Cs3Cd2PuCl9 [P-3m1] | r2SCAN+rVV10 | Pu spin moment magnitude (with SOC) 4.88 Bohr magnetons
Rb3ThPu2Se6 [C2/m] | r2SCAN+rVV10 | Pu spin moment magnitude (with SOC) 4.95 Bohr magnetons | net spin magnetisation including spin-orbit coupling 10.70 μB per formula unit
double perovskite Pb2MnWO6 [Pnma] | r2SCAN+U | Mn spin moment magnitude (with SOC) 4.19 Bohr magnetons
KCm2NbO6 [C2/m] | r²SCAN | abs(ms) on Cm (SOC) 6.20 Bohr magnetons
CePa3O8 [R-3m] | r²SCAN | Ce spin moment magnitude (with SOC) 0.87 Bohr magnetons | net spin magnetisation including spin-orbit coupling 2.54 μB per formula unit
Rb2Pu(BO3)2 [R-3m] | r²SCAN | Pu spin moment magnitude (with SOC) 3.41 Bohr magnetons | net spin magnetisation including spin-orbit coupling 3.86 μB per formula unit
CsPuCl5 [C2/c] | r2SCAN+rVV10 | Pu spin moment magnitude (with SOC) 3.63 Bohr magnetons | net spin magnetisation including spin-orbit coupling 3.85 μB per formula unit
Rb2PaU2S6 [C2/m] | r2SCAN+rVV10 | Pa spin moment magnitude (with SOC) 0.92 Bohr magnetons | U spin moment magnitude (with SOC) 2.34 Bohr magnetons | net spin magnetisation including spin-orbit coupling 6.71 μB per formula unit